We ran r2SCAN ΔSCF on HSE06 geometries on a Si atom (bonded to 3 O at 1.62 Å and 1 Si at 2.44 Å; 1.1 Å from the defect's centre; 2.3 Å into the amorphous SiO2 from the interface) at an O vacancy (charge 0; 1.4 Å into the amorphous SiO2 from the interface) in a stack of model structure 2 for the SiO2-on-Si(001) system (remark: atoms' shifts narrowly missed their lab check; one small model of the interface; the frozen core made Si's shifts 12% too large in test molecules; includes this model's interface dipole) and found that its Si 2p XPS chemical shift from the mean binding energy inside the defect-free silicon is 3.02 eV.